DFT results

Co<sub>14</sub>FeGe (P4/mmm), V<sub>Co</sub><sup>0</sup> defect (site 1 of 5), 32-atom supercell by DFT-r2SCAN → mean outward relaxation of the nearest neighbours around the defect -0.025 angstrom, largest displacement magnitude among host-lattice atoms 0.029 angstrom
IrNiCuS<sub>4</sub> (Imma), Co<sub>Ni</sub> defect, substitution level 1/4 by DFT-PBEsol → unit cell dimension a 6.722 angstrom, lattice parameter b 6.901 angstrom, c lattice constant 9.569 angstrom, average nearest-neighbor distance at the 6-coordinate dopant site 2.251 angstrom, change in average atomic volume -0.410 %
AgPtSc (P2<sub>1</sub>/m) by DFT-HSE06 → DOS within ~0.4 eV of E<sub>F</sub> 0.412 states/eV per atom
Pt<sub>3</sub>VS<sub>3</sub>Se<sub>5</sub> (Cm) by r²SCAN+D3(BJ) → unit cell dimension a 12.59 angstrom, lattice parameter b 3.589 angstrom, c lattice constant 12.44 angstrom, ρ 7.690 g/cm^3, mean nearest-neighbour distance 2.431 angstrom, angle between the a and c axes of the conventional cell 120.0 °
alpha-tungsten trioxide (P4/nmm), Hf<sub>W</sub> defect, Hf doping level: 25% by DFT-HSE06 → calculated ε(lowest unoccupied) − ε(highest occupied) 0.000 eV, total spin magnetic moment of the cell 2 μB, largest single-site spin moment (m<sub>max</sub>) 0.831 μB
SnAlBaH (P3m1) by PET-OMat-S (machine-learned potential) → stiffness matrix element C44 32.54 GPa, ν<sub>VRH</sub> 0.188, polycrystalline P-wave velocity 4.071 km s⁻¹, shear sound speed (polycrystalline) 2.524 km s⁻¹, Θ<sub>D</sub> (elastic) 284.5 K
Mg2Y3CrS8 (R-3m), neutral Mg vacancy, 28-atom cell, from the pure elements by DFT-HSE06 (remark: doubtful: it includes the strain energy of another functional's geometry) → formation energy E<sub>f</sub> 6.44 eV
InCu<sub>2</sub>Lu<sub>2</sub> (P4/mbm) by BEEF-vdW → DOS within ~0.2 eV of E<sub>F</sub> 0.725 states/eV per atom
Fe2Si (P-3m1), (11-20) surface, 7.8 Å film by MACE-MPA-0 (machine-learned potential) → γ<sub>surf</sub> 2.08 J/m^2
L12 FeNi<sub>3</sub> (Pm-3m), Na<sub>Ni</sub> defect, substitution level 1/24 by mTASK → DOS within ~0.4 eV of E<sub>F</sub> 0.468 states/eV per atom, spin polarization near E<sub>F</sub> -50.88 %, total spin magnetic moment of the cell 42.21 μB, largest single-site spin moment (m<sub>max</sub>) 3.353 μB
MgZrPtPd (F-43m), (110) surface, 6.9 Å film by rMS-RPBEl → work function Φ 3.91 eV
corundum-type titanium(III) oxide, Y<sub>Ti</sub> defect, substitution level 1/16 by DFT-r2SCAN → DOS within ~0.4 eV of E<sub>F</sub> 0.464 states/eV per atom
GaAl<sub>11</sub>Cu<sub>2</sub>Ti<sub>2</sub> (P1), far configuration by r²SCAN-L → DOS within ~0.4 eV of E<sub>F</sub> 0.343 states/eV per atom
CaSrPbBaTe<sub>4</sub> (P2/m) by DFT-r2SCAN (remark: doubtful) → electron effective mass 0.29 m_0
Ga4AlSb5 (I-4m2), Se substituting for Sb (site 1 of 3), 1 in 15 by DFT-r2SCAN → unit cell dimension a 4.342 angstrom, c lattice constant 30.66 angstrom, average nearest-neighbor distance at the 4-coordinate dopant site 2.610 angstrom, change in average atomic volume -0.213 %
Mo<sub>3</sub>Nb<sub>2</sub>Ti (Amm2), (0 1 0) slab, 4.6 Å thick film by HISS+SOC → calculated band gap 0.00 eV
Fe<sub>7</sub>Mn (Cmmm), (1 0 0) slab, 5.6 Å thick film by DFT-PBEsol → DOS within ~0.2 eV of E<sub>F</sub> 1.405 states/eV per atom, spin polarization near E<sub>F</sub> -40.84 %, largest single-site spin moment (m<sub>max</sub>) 3.786 μB
Mg<sub>2</sub>KCsSb<sub>2</sub> (P4mm), Cs<sub>K</sub><sup>0</sup> defect, 24-atom supercell by DFT-HSE06 → calculated largest E<sub>g</sub> near the Fermi energy 1.535 eV, calculated ε(lowest unoccupied) − ε(highest occupied) 1.535 eV
MgCu2SiSe3Te (Cm), (010) surface, 12.2 Å film by DFT-PBEsol → IP 5.52 eV
Ta<sub>4</sub>SrO<sub>11</sub> (P6<sub>3</sub>22) by r²SCAN+rVV10 → enthalpy of formation -3.26 eV per atom
Mn<sub>2</sub>HfP<sub>2</sub> (I4/mmm), (1 0 0) slab, 3.8 Å thick film by DFT-HSE06 → magnetization M 1.57 Bohr magnetons per atom
Zr2Pt2GaSb (I-42d) by TASK (remark: doubtful) → electron effective mass 0.97 m_0
ordered TiSi<sub>0.75</sub>Ge<sub>0.25</sub> (P2/m), V<sub>Ge</sub><sup>0</sup> defect, 32-atom supercell by DFT (LDA) → DOS within ~0.4 eV of E<sub>F</sub> 0.707 states/eV per atom
Zn<sub>6</sub>HfSc<sub>5</sub> (Cmmm), (0 1 0) slab, 14.0 Å thick film by mBEEF → DOS within ~0.2 eV of E<sub>F</sub> 1.036 states/eV per atom